| formula | theory | shortest Mo-C distance to the leaving group in the reactant geometry [angstrom] | maximum Mo-C distance to the leaving ligand in the reactant [angstrom] | total Mayer-Wiberg bond order to the leaving ligand | QTAIM charge of the leaving ligand in the reactant [e] | electronic dissociation energy to unrelaxed fragments [kJ mol⁻¹] |
|---|---|---|---|---|---|---|
| gas-phase reaction MoCp(allyl)(CO)2 → MoCp(CO)2 + allyl | PBE0-D3(BJ) | 2.205 | 2.316 | 1.35 | -0.29 | 394 |
| gas-phase reaction MoCpMe(CO)3 → MoMe(CO)3 + Cp | PBE0-D3(BJ) | 2.318 | 2.376 | 1.21 | -0.32 | 550 |
| gas-phase reaction Mo(EtCp)2H2 → Mo(EtCp)H2 + EtCp | PBE0-D3(BJ) | 2.226 | 2.336 | 1.71 | -0.38 | 592 |
| gas-phase reaction Mo(iPrCp)2H2 → Mo(iPrCp)H2 + iPrCp | PBE0-D3(BJ) | 2.226 | 2.342 | 1.71 | -0.38 | 597 |